DFT results

CdHg4Te5 in R3m | PBEsol | modulus of rigidity (Hill average): 14.00 GPa | VRH-averaged elastic modulus E: 37.78 GPa | C11: 65.14 GPa | C12: 32.73 GPa | C13: 28.05 GPa | C33: 68.78 GPa [observed: Hg0.8Cd0.2Te (alloy, F-43m): Young's modulus 48.1 GPa (single crystal, (111) face, Bridgman-grown)]
Hf3GeO8 in P-43m | r2SCAN | modulus of rigidity (Hill average): 103.9 GPa | VRH-averaged elastic modulus E: 274.4 GPa | C11: 430.0 GPa | C12: 167.7 GPa | C44: 88.82 GPa
AlBP2 in Cm, No. 8 | PET-OMAD-S (machine-learned potential) | modulus of rigidity (Hill average): 68.71 GPa | VRH-averaged elastic modulus E: 170.5 GPa | highest phonon frequency at q = 0 for the cell used in the calculation: 690.6 cm-1 | mixing enthalpy with respect to P63mc BP and P63mc AlP: 241.8 meV atom⁻¹ | Poisson's ratio from the Hill-averaged bulk and shear moduli: 0.241 | Vickers hardness predicted by an empirical model: 10.38 GPa
NiRhLaCa in Amm2, No. 38 | PET-OMat-S (machine-learned potential) | modulus of rigidity (Hill average): 22.39 GPa | VRH-averaged elastic modulus E: 58.65 GPa | Poisson's ratio from the Hill-averaged bulk and shear moduli: 0.310 | longitudinal wave velocity of the polycrystalline aggregate: 3.627 km/s | transverse acoustic velocity vT in polycrystalline form: 1.903 km/s | elastic-constant Debye temperature TD: 223.2 K